Simulation summary

| Formula | Symmetry | System | Functional | Remark | Result |
|---|---|---|---|---|---|
| bond-breaking step that turns adsorbed CH$_3$CCCCH$_3$ into adsorbed CH$_3$CCCCH$_2$ plus hydrogen adatom on Al/Rh-terminated RhAl(110) | - | - | rev-vdW-DF2 | not checked against measurements | reaction energy at infinite separation of the adsorbed species -0.05 eV |
| AsH$_3$/MgO(100) adsorption system with a bare substrate | - | undissociated, 0.71 molecules/nm² | r²SCAN+rVV10 | - | adsorbate net charge from Bader analysis -0.03 e; vacuum level shift upon adsorption -0.07 eV |
| P4mm BaTiO$_3$(001) ferroelectric capacitor with SrO-terminated SrRuO$_3$(001) top and bottom electrodes in short circuit | - | 17-cation-layer film, TiO$_2$ termination, biaxial epitaxial strain of -0.6%, SrRuO$_3$ (cubic perovskite) strained to the film lattice, abrupt monodomain model, polarization pointing from the first layer to the last | r²SCAN+rVV10 | not checked against measurements | average cation Bader charge in cation layer 1 2.30 e; average cation Bader charge in cation layer 2 1.56 e; average cation Bader charge in cation layer 3 2.30 e; average cation Bader charge in cation layer 4 1.56 e; average cation Bader charge in cation layer 5 2.30 e; average cation Bader charge in cation layer 6 1.56 e |
| rutile TiO$_2$ with 2 Al_Ti and 1 V_O per 8-f.u. cell | - | lowest-energy configuration found, (001) film under -2% biaxial strain, space group Cm | r²SCAN+rVV10 | not checked against measurements | theoretical electronic band gap 2.6 eV |
| one Pd atom on free-standing graphene with a divacancy | - | where it lands | r²SCAN+rVV10 | the spin state depends on the k-mesh | Hirshfeld magnetic moment of Pd 0.00 μ_B; net spin magnetization 0 μ_B |
| gaseous SnMe2(NH2)⁺ | - | singlet, cation of: amidodimethyltin | ωB97X-D3(BJ) | - | Hirshfeld charge of the tin atom 0.86 e; Hirshfeld group charge of each methyl ligand 0.07 e; Hirshfeld partial charge on the amido ligand 0.00 e |
| gaseous Cu2(iPr-amd)2 in the saturated vapor over solid Cu2(iPr-amd)2 | - | crystal of discrete molecules packed in C2/c, 4 f.u. in the primitive cell | r²SCAN+rVV10//rev-vdW-DF2 | the same calculation in rev-vdW-DF2 missed its lab check on differences between like compounds; melting and decomposition are ignored; a very soft mode may overstate the entropy and pressure | vapor mole fraction y$_i$ at P$_{sat}$ = 1 Torr 1 |
| borophosphosilicate glass (Si$_{28}$B$_6$P$_4$O$_{75}$, B:P:Si = 3:2:14) | - | reaction P-O + NH3 → P-NH2 + H-O of one molecule with one P-O bond, at one 1.58 Å bond picked for a low transition state and for a low product, with the attacked P bonded to 4 O, and the leaving O to 1 P and 1 Si at an angle of 122° to the bond | PBE0-D3(BJ) on r²SCAN+rVV10 geometries | barely checked against measurements; the glass is a bond-switching model; probably about 0.2 eV too low, to judge by coupled cluster on molecules | relative TS energy ΔE$_{TS}$ (w.r.t. the gas-phase reactant and guest-free glass) 1.04 eV |
| amorphous SiO$_2$ with 4.1 OH/nm² | - | reaction O-H* + RuCp2 → O-Ru(C5H5)* + CpH (RuCp2 = bis(cyclopentadienyl)ruthenium), A = 1.45 nm², P = 10 Pa | transition-state theory on optB88-vdW//r²SCAN+rVV10 | r2SCAN+rVV10 missed its lab check on sticking probabilities; includes a surface proton's move; one patch of a glass that a learned potential made; the adsorbed and transition states count from slightly different forms of the surface; the reference surface relaxed to a lower form; the slab has a lower form | log10 of net reaction events per site per second at 150 °C, disregarding competing reactions -10.5; log10 of net reaction events per site per second at 250 °C, disregarding competing reactions -7.4; log10 of net reaction events per site per second at 350 °C, disregarding competing reactions -5.5; log10 of net reaction events per site per second at 450 °C, disregarding competing reactions -4.2 |
| a-In–Ga–Zn–O with cation ratio In:Ga:Zn = 3:1:1 | - | In atom (with a share of the trapped electrons; neighbours O at 2.13, 2.18 and 2.34 Å; nearest metal Zn at 2.61 Å; 2.87 Å from the defect) at interstitial H (charge -1; as a hydroxyl; nearest metals In at 2.7 Å, In at 2.8 Å, In at 2.9 Å, Ga at 2.9 Å and Zn at 3.1 Å) | r2SCAN | not checked against measurements; a learned potential made the glass; it may ionize in a larger cell; metals trap two of the electrons, and in HSE06 such forms are almost never as stable as charge +1; includes a lasting rearrangement of the glass; without the cell's charged background, about 0.2 eV higher per unit of positive charge; with the core hole its sign may differ | initial-state ΔBE(In 1s) vs. the In mean in the defect-free film 0.30 eV; change in the atom's initial-state In 1s binding energy on introducing the defect 0.11 eV |
| wurtzite AlN | P6$_3$mc | Si-C pair ($\mathrm{Si_{Al}}$–$\mathrm{C_{N}}$), charge 0, atom: C with 1 Si at 1.78 Å and 3 Al at 1.93 to 1.95 Å, part of the defect | r2SCAN | - | ground-state Bader charge of C -2.90 e |
| polar Pca2₁ phase of ZrO$_2$ with 3.12 cat.% Sc and F on 1.56% of anion sites | - | stress-free, single Zr$_{31}$ScO$_{63}$F special quasirandom structure, collective polarization reversal through the Pbcm intermediate with oxygen crossing the cation planes | r²SCAN+rVV10 | - | volume per cation at the transition state 33.07 Å^3; theoretical electronic band gap (at the transition state) 4.5 eV |
| low-density non-crystalline InGaZnO$_4$ (mass density 5.24 g/cm³) | - | Zn atom (bonded to 4 O; 2.45 Å from the defect) at interstitial H (charge -1; as a hydroxyl; nearest metals Ga at 2.4 Å, Zn at 2.5 Å, Zn at 2.5 Å, In at 2.6 Å and In at 3.1 Å) | r2SCAN | not checked against measurements; a learned potential made the glass; metals trap two of the electrons, and in HSE06 such forms are almost never as stable as charge +1; includes a lasting rearrangement of the glass; without the cell's charged background, about 0.2 eV higher per unit of positive charge; with the core hole its sign may differ | initial-state ΔBE(Zn 1s) vs. the Zn mean in the defect-free film -0.22 eV; change in the atom's initial-state Zn 1s binding energy on introducing the defect -0.39 eV |
| RhF(NH$_2$)⁻(g) → Rh(NH$_2$)(g) + F⁻(g) | - | - | ωB97M-V//ωB97X-D3(BJ) | not checked against measurements | energy of dissociation at 0 K 2.82 eV |
| Ir(CH$_2$CHCH$_2$)$_3$* + H* → Ir(CH$_2$CHCH$_2$)$_2$* + CH$_3$CHCH$_2$* on IrAl(110) (Al/Ir termination) | - | - | r²SCAN+rVV10//rev-vdW-DF2 | the same calculation in rev-vdW-DF2 missed its lab check; only an estimate, as no saddle converged | energy barrier measured from the isolated adsorbed reactants 0.90 eV |
| (Ca, Ge)-codoped AlN in the rocksalt structure (12.5% and 12.5% of cation sites, respectively) | - | zero pressure, one Al$_{36}$Ca$_6$Ge$_6$N$_{48}$ SQS | LDA | not checked against measurements | a-axis lattice parameter 4.141 angstrom |
| pristine Ru(0001) | - | reaction Hf(NMe2)4 → C8H23HfN4* + H* (by C-H scission; Hf(NMe2)4 = tetrakis(dimethylamido)hafnium) at a full inhibitor layer of butanoic acid (bound by nPrCOOH → C4H7O2* + ½ H2; 6.3 per nm²), A = 1.57 nm², P = 10 Pa | transition-state theory on r²SCAN+rVV10 | not checked against measurements; from a constrained structure, not a true saddle; the final products' energy is unknown; the inhibitors move aside, over an unknown barrier; with estimated vibrations | log10 of net reaction events per site per second at 150 °C, disregarding competing reactions -84.8; log10 of net reaction events per site per second at 250 °C, disregarding competing reactions -69.9; log10 of net reaction events per site per second at 350 °C, disregarding competing reactions -59.7 |
| a-In–Ga–Zn–O with cation ratio In:Ga:Zn = 1:1:4 | - | H atom (of a hydroxyl; nearest O at 0.979 and 1.88 Å; its O has Ga at 1.99 Å (which has 5 O), Zn at 2.01 Å (4 O), Zn at 2.18 Å (5 O)) at interstitial H (charge +1; as a hydroxyl; nearest metals Zn at 2.4 Å, Ga at 2.5 Å, Zn at 2.7 Å, Zn at 2.7 Å and Zn at 2.7 Å) | LAK on r²SCAN geometries | such values missed their lab check, which had only other elements; a learned potential made the glass; includes a lasting rearrangement of the glass | quadrupolar coupling C_Q(²H) 0.250 MHz; EFG asymmetry parameter η 0.01 |
| thermal ALD, film: NbSi$_2$, starting surface: NbSi$_2$(10$\bar{1}$2), Si-terminated, pulse sequence: Nb(CH$_3$)$_3$Cl$_2$, SiHCl$_3$, H$_2$ | - | doses: 10 Pa for 2 s then 100 Pa for 10 s then 100 Pa for 10 s, with 5 s purges | a mean-field microkinetic model on optB88-vdW//rev-vdW-DF2 (worse than guessing on published processes) | this model missed its lab check; the model has no sink for the precursor's carbon, so any that stays limits growth; some by-products' volatility is assumed; saturation is unsure, as dense layers rebuild the surface; etching, with solid C favoured; that may be false, as this functional puts deposition too far uphill | net growth per cycle (GPC) of Nb at 200 °C -0.20 atoms/nm²; net growth per cycle (GPC) of Si at 200 °C -0.40 atoms/nm² |
| amorphous Ga$_2$O$_3$ | - | O atom (bonded to 3 Ga; 2.39 Å from the defect) at interstitial H (charge -1; as H on metal; nearest metals Ga at 1.5 Å, Ga at 2.9 Å, Ga at 2.9 Å, Ga at 3.0 Å and Ga at 3.3 Å) | r2SCAN | such values missed their lab check; a learned potential made the glass; usually not the lowest form at this charge | ¹⁷O QCC (C_Q) 5.81 MHz; EFG asymmetry parameter η 0.55 |
| monoclinic HfO2 | P21/c | S migration by the interstitial mechanism, path: the lowest for long-range travel within one plane, charge +2 | r2SCAN | a rival form or path lies close; not checked against measurements | ΔP$_{min}$, lowest principal value of the transition-state elastic dipole tensor less the orientational average of the ground-state one (P > 0 for expansion) -1.3 eV; intermediate principal value of the saddle-point elastic dipole tensor relative to the orientation-averaged ground state (positive = expansive) 9.2 eV; maximum eigenvalue of the elastic dipole difference P$_{saddle}$ − ⟨P$_{gs}$⟩, with ⟨ ⟩ the average over orientations (positive = expansive) 22.0 eV |
| hydroxylated ($\bar{1}$11) surface of monoclinic ZrO$_2$, with 4.5 bridging OH groups per nm² | - | reaction Mo(MeCp)(CO)2(NO) → Mo(MeCp)(CO)(NO)* + CO (Mo(MeCp)(CO)2(NO) = dicarbonyl(methylcyclopentadienyl)(nitrosyl)molybdenum), in-plane cell area 1.33 nm² | HSE06-D3(BJ)//r²SCAN+rVV10 | not checked against measurements | adsorbed-product state energy with respect to the isolated reactants -0.63 eV; overall reaction energy, separated reactants to separated products -0.41 eV; desorption energy of the gaseous by-product 0.22 eV |
| a Si dangling bond (backed by three O) near the interface of SiO2 on Si(110) | - | 4.3 Å into the amorphous SiO2 from interface 2, total charge 0, reaction: Si• + HF → Si-F + H | HISS + transition-state theory with a kT/h prefactor | one path at one site in one model; the released atom ends up bonded, not free; may include a change elsewhere in the stack; the reactants have a lower arrangement; not checked against measurements | lg(k$_f$/s⁻¹), ZPE-corrected, at 125 °C 6.5; lg(k$_f$/s⁻¹), ZPE-corrected, at 400 °C 9.3 |
| a-InGaO (In:Ga = 1:1) | - | 36 In atoms, defect-free quenched configuration #1 | r2SCAN | not checked against measurements; a learned potential made the glass | std dev of initial-state ΔBE(In 1s) over atomic sites 0.25 eV; minimum initial-state ΔBE(In 1s) referenced to the average BE -0.60 eV; maximum initial-state In 1s binding-energy shift relative to the mean over these atoms 0.50 eV |